Computed values

[PET-OMat-S (machine-learned potential)] orthorhombic SnSiO4 in Pmn21: orientation-averaged phonon thermal conductivity at 300 K = 11.35 W/mK, lattice thermal conductivity (κxx + κyy + κzz)/3 at 300 K with one isotope per element = 11.56 W/mK
[DFT (PBEsol)] monoclinic BaSr2Ca3Mg6 in C2/m: average distance between Ba and its 14 nearest neighbours = 3.756 Å, average distance between Sr and its 14 nearest neighbours = 3.739 Å
[rVV10] InGa7Se6S2 in P3m1, -1% uniaxial strain along [11-20]: ΔE vs. the undeformed cell = 0.616 meV/atom, axial stress under uniaxial loading (tensile positive) = -0.789 GPa
[DFT (PBEsol)] hexagonal PbZnSSe in P63mc: low-frequency dielectric constant = 12
[TPSS] WInO4 in Cmmm, +2% biaxial strain in the (001) plane: volume = 13 Å^3/atom
[MACE-MPA-0 (machine-learned potential)] infinite-layer SrCuO2 in P4/mmm, +3.6% uniaxial deformation along [110], cell otherwise fixed: ΔE vs. the undeformed cell = 13.96 meV/atom, axial stress under uniaxial loading (tensile positive) = 8.861 GPa
[HSE06 hybrid DFT] rhombohedral Rb2KAu3Bi2 in R-3m, P = 3 GPa (remark: without LO-TO splitting): highest Γ-point phonon frequency = 168 1/cm
[PET-MAD-S 1.6 (machine-learned potential)] trigonal TiTa2Si2C5 in P3m1: G_Hill = 111.9 GPa, Young's modulus (Voigt–Reuss–Hill average) = 282.8 GPa, elastic stiffness constant C11 = 362.3 GPa, elastic stiffness constant C12 = 111.5 GPa, elastic stiffness constant C13 = 111.2 GPa, elastic stiffness constant C33 = 404.6 GPa
[vdW-DF3-opt2] NiAs-type AlP in P63/mmc: N(E) within ~0.4 eV of EF = 0.206 states/eV per atom
[r2SCAN meta-GGA] SiGe4C in P3m1, +2.25% uniaxial strain along [1-100]: volume = 19 Å^3/atom
[DFT (PBEsol)] orthorhombic Rb2AuCl in Cmcm, -1.2% uniaxial deformation along [010]: frequency of the lowest Γ-point optical mode (negative values denote imaginary frequencies) = 23.19 1/cm
[DFT (PBEsol)] tetragonal AgHg2GaS4 in I-42m (remark: doubtful: the gap is so narrow that the bands may be crossed or inverted): calculated band-gap energy = 0.1 eV